Simulation summary

single copper adatom on W(110) whose surface layer is a quarter Mn | DFT (PBEsol) (remark: the added element's arrangement is assumed) | closest W separation at the diffusion saddle point (lowest-barrier hop): 2.46 Å | vertical distance above the clean surface's outermost atom at the saddle of the minimum-barrier hop: 2.04 Å | Bader charge at the transition state of the lowest-barrier hop: -0.19 e | magnitude of the Hirshfeld atomic spin population N↑ − N↓ of the adatom at the easiest hop's saddle point: 0.00 μB
a single W adatom on bare tetragonal W2N(001), of the β-Mo2N type | rev-vdW-DF2 (remark: the surface is metastable, as it has a lower form) | closest W separation at the diffusion saddle point (lowest-barrier hop): 2.37 Å | vertical distance above the clean surface's outermost atom at the saddle of the minimum-barrier hop: 1.57 Å | Bader charge at the transition state of the lowest-barrier hop: 0.06 e | magnitude of the Hirshfeld atomic spin population N↑ − N↓ of the adatom at the easiest hop's saddle point: 0.00 μB